We ran PBE0-D3(BJ) on a saddle from the learned potential OrbMol-v2 on the gas-phase addition of NH3 to MoO2(acac)2 giving Mo(NH2O)(acac)2(OH) (acac: acetylacetonate) (remark: not checked against measurements; DFT didn't confirm this saddle) and found that its transition-state electronic energy relative to the separated reactants (singlet path, step 2 of 2) is 250.1 kJ/mol.
When the abstraction SiHCl3(g) + F(g) → SiCl3(g) + HF(g) is calculated with r2SCAN-D4 on a saddle from the learned potential OrbMol-v2 (remark: not checked against measurements; DFT didn't confirm this saddle), the transition-state electronic energy relative to the separated reactants (doublet path) is -7.7 kJ/mol.
We ran r2SCAN-D4 on a saddle from the learned potential OrbMol-v2 on the gas-phase ligand exchange Ir(cod)Cp + AlCl3 → Ir(cod)Cl + AlCpCl2 (cod: 1,5-cyclooctadiene) (remark: not checked against measurements; DFT didn't confirm this saddle) and found that its transition-state electronic energy relative to the separated reactants (singlet path, step 1 of 2) is -6.9 kJ/mol.
We ran PW6B95-D3(BJ) on a saddle from the learned potential OrbMol-v2 on the gas-phase ligand exchange Ta(CH3)2Br3 + Al(CH3)3 → Ta(CH3)3Br2 + Al(CH3)2Br (remark: not checked against measurements; DFT didn't confirm this saddle) and found that its transition-state electronic energy relative to the separated reactants (singlet path, step 2 of 2) is -50.8 kJ/mol.
We ran PW6B95-D3(BJ) on a saddle from the learned potential OrbMol-v2 on the gas-phase ligand exchange Ir(Me-amd)(CO)2 + Al(CH3)3 → Ir(CH3)(CO)2 + Al(Me-amd)(CH3)2 (Me-amd: N,N'-dimethylacetamidinate) (remark: not checked against measurements; DFT didn't confirm this saddle) and found that its transition-state electronic energy relative to the separated reactants (singlet path, step 2 of 2) is -142.8 kJ/mol.
When the gas-phase protolysis NbI5 + HN(CH3)2 → Nb(N(CH3)2)I4 + HI is calculated with ωB97M-V on a saddle from the learned potential OrbMol-v2 (remark: not checked against measurements; DFT didn't confirm this saddle), the transition-state electronic energy relative to the separated reactants (singlet path, step 1 of 2) is 8.4 kJ/mol.
When the gas-phase formation of Ta(NH2)4Br and HBr from Ta(NH2)3Br2 and NH3 by protonolysis is calculated with PBE0-D3(BJ) on a saddle from the learned potential OrbMol-v2 (remark: not checked against measurements; DFT didn't confirm this saddle), the transition-state electronic energy relative to the separated reactants (singlet path) is 34.4 kJ/mol.
We ran ωB97M-V on a saddle from the learned potential OrbMol-v2 on the insertion Ti(CH3)Cl3(g) + SiCl2(g) → Ti(SiCl3)(CH3)Cl2(g) (remark: not checked against measurements; DFT didn't confirm this saddle) and found that its transition-state electronic energy relative to the separated reactants (singlet path) is -14.4 kJ/mol.
We ran PBE0-D3(BJ) on a saddle from the learned potential OrbMol-v2 on the oxidative addition Cu(acac)(g) + SiH4(g) → CuH(SiH3)(acac)(g) (acac: acetylacetonate) (remark: not checked against measurements; DFT didn't confirm this saddle) and found that its transition-state electronic energy relative to the separated reactants (triplet path, step 1 of 2) is 195.1 kJ/mol and its transition-state electronic energy relative to the separated reactants (triplet path, step 2 of 2) is 239.3 kJ/mol.
When RhCl3 + Si2Cl6 → Rh(SiCl3)Cl2 + SiCl4 (silylation, gas phase) is calculated with PBE0-D3(BJ) on a saddle from the learned potential OrbMol-v2 (remark: not checked against measurements; DFT didn't confirm this saddle; a ground state's spin is unsure), the transition-state electronic energy relative to the separated reactants (singlet path) is 66.4 kJ/mol.
We ran PBE0-D3(BJ) on a saddle from the learned potential OrbMol-v2 on the gas-phase protolysis Pt(CH3)3Cp + HCl → Pt(CH3)3Cl + CpH (remark: not checked against measurements; DFT didn't confirm this saddle) and found that its transition-state electronic energy relative to the separated reactants (singlet path) is 33.1 kJ/mol.
We ran PW6B95-D3(BJ) on a saddle from the learned potential OrbMol-v2 on the gas-phase abstraction Pt(CH3)3Cp + Cl → Pt(CH2)(CH3)2Cp + HCl (remark: not checked against measurements; DFT didn't confirm this saddle) and found that its transition-state electronic energy relative to the separated reactants (doublet path) is -43.9 kJ/mol.